DFT (PBEsol) predicts that orthorhombic copper indium tin antimonide Cu$_3$In$_5$Sn$_3$Sb [Amm2, #38] (uniaxially strained by +0.8% along [010]) has a longest distance from In to its first shell of neighbours of 3.520 Å and a mean transverse strain of -0.324 %.

DFT (r2SCAN) gives AgCuIn2 [Pmm2] (at 4 GPa) a longest distance from In to its first shell of neighbours of 3.234 Å and a change in volume of -5.440 %.

DFT (PBEsol) gives monoclinic gold indium antimonide Au$_3$InSb [P2/m, #10] (remark: doubtful) a longest distance from In to its first shell of neighbours of 3.511 Å.

DFT (PBEsol) predicts that monoclinic InGaPAs [Pm, #6] (under biaxial strain of -1.2% in the (100) plane) has a longest distance from In to its first shell of neighbours of 2.614 Å and a strain normal to the (100) plane of 1.200 %.

DFT (r2SCAN) gives monoclinic In$_3$GaP$_2$As$_2$ [Cm, #8] (uniaxially strained by +0.5% along [010]) a longest distance from In to its first shell of neighbours of 2.644 Å and a mean transverse strain of -0.131 %.

DFT (r2SCAN) gives orthorhombic indium aluminum nitride InAl$_2$N$_3$ [Cmc2$_1$, #36] (uniaxially strained by -1.5% along [001]) a longest distance from In to its first shell of neighbours of 2.155 Å and a mean transverse strain of 0.339 %.

DFT (PBEsol) gives orthorhombic InGa$_2$PSb$_2$ [Imm2, #44] a longest distance from In to its first shell of neighbours of 2.770 Å.

DFT (PBE) predicts that InGaAl₂N₄ [#6] (+2% equibiaxial strain in (001)) has a longest distance from In to its first shell of neighbours of 2.190 Å and a strain normal to the (001) plane of -1.273 %.